First-principles data

r²SCAN+rVV10 predicts that PtZnSeO₆ in P3̄1c has a magnetic moment per atom of 0.00 μB/atom.
r2SCAN meta-GGA gives Bi₂Mg₂Ca in P3̄m1 a magnetic moment per atom of 0.00 μB/atom.
r2SCAN meta-GGA predicts that Cd5TeSe4 in I-4m2 has a magnetic moment per atom of 0.00 μB/atom.
r2SCAN meta-GGA gives Ti₅P₃ in P6₃/mcm (remark: the magnetic order is undecided) a magnetic moment per atom of 0.13 μB/atom.
r2SCAN meta-GGA gives MnV in Pm3̄m a magnetic moment per atom of 0.10 μB/atom.
r2SCAN meta-GGA gives Fe₂Er₃Si₃ in Cmcm (remark: 4f moments left out) a magnetic moment per atom of 0.00 μB/atom.
r²SCAN+rVV10 gives MgBe2Se3 in Cmc21 a magnetic moment per atom of 0.00 μB/atom.
r2SCAN meta-GGA predicts that Zn₃RhCa in P4/nmm has a magnetic moment per atom of 0.00 μB/atom.
r²SCAN+rVV10 predicts that FeNbTe3 in P21/m has a magnetic moment per atom of 0.00 μB/atom.
r²SCAN+U predicts that CaCrO₅P in C2/c has a magnetic moment per atom of 0.00 μB/atom.
r2SCAN meta-GGA predicts that V₃PaO₆ in R3 has a magnetic moment per atom of 0.20 μB/atom.
r2SCAN meta-GGA gives AlSiP in R3m a magnetic moment per atom of 0.00 μB/atom.
r²SCAN+rVV10 gives MnC₆O₂N₆H₈ in C2/m a magnetic moment per atom of 0.00 μB/atom.
r2SCAN meta-GGA predicts that Y₅S₇ in C2/m has a magnetic moment per atom of 0.00 μB/atom.
r2SCAN meta-GGA gives Fe5Si in P-3m1 a magnetic moment per atom of 2.08 μB/atom.
r2SCAN meta-GGA predicts that Al₄SiO₈ in C2/m has a magnetic moment per atom of 0.00 μB/atom.
r2SCAN meta-GGA gives Co₄Sc₄Ge₇ in I4/mmm a magnetic moment per atom of 0.00 μB/atom.
r2SCAN meta-GGA gives ZnIn2GeN4 in I-42m a magnetic moment per atom of 0.00 μB/atom.
r²SCAN+U predicts that NiGd₂BaO₅ in Immm has a magnetic moment per atom of 0.00 μB/atom.
DFT (PBEsol) predicts that epsilon-titanium monoxide has a magnetic moment per atom of 0.00 μB/atom.
r2SCAN meta-GGA predicts that Hf4MoC4 in I4/m has a magnetic moment per atom of 0.00 μB/atom.
r2SCAN meta-GGA gives Nb₂ZrO₆ in P4₂/mnm a magnetic moment per atom of 0.22 μB/atom.
HSE06+D3 gives orthorhombic germanium monoselenide a magnetic moment per atom of 0.00 μB/atom.
r²SCAN+rVV10 predicts that SnPb₄Te₅ in R3̄m has a magnetic moment per atom of 0.00 μB/atom.